Simulation summary

Compound; Method; z(S) − z(top atoms of clean surface) [angstrom]; S offset from the lattice site [angstrom]; S–Co nearest-neighbour distance [angstrom]; Bader effective charge of S [e]; Maximum host-atom displacement [angstrom]
S-substituted CoSi₂(111) (Si-terminated, one Si → S, site depth 4.5 Å); rev-vdW-DF2; -4.56; 0.02; 2.23; -0.57; 0.10